r2SCAN meta-GGA predicts that intermetallic WMo₂Tc₃Al (P4/mmm) has a total magnetic moment per atom of 0.0 μB per atom.
optB86b-vdW predicts that HgAs2 (P63/mmc) has a total magnetic moment per atom of 0.0 μB per atom.
r2SCAN+rVV10 gives CdGeSe₃ (C222₁) a total magnetic moment per atom of 0.0 μB per atom.
r2SCANh gives Ba₃Ge₄As₆ (C2/m) a total magnetic moment per atom of 0.0 μB per atom.
r2SCAN+rVV10 predicts that Ga₂SnTe₄ (gallium tin telluride) (P4/n) has a total magnetic moment per atom of 0.0 μB per atom.
r2SCAN meta-GGA gives Mg₃BiN (magnesium bismuth nitride) (P6₃/mmc) a total magnetic moment per atom of 0.0 μB per atom.
r2SCAN meta-GGA predicts that MgWMoN₄ (magnesium tungsten molybdenum nitride) (P2/m) has a total magnetic moment per atom of 0.0 μB per atom.
r2SCAN meta-GGA gives CuBeSi₃ (copper beryllium silicide) (R3m) a total magnetic moment per atom of 0.0 μB per atom.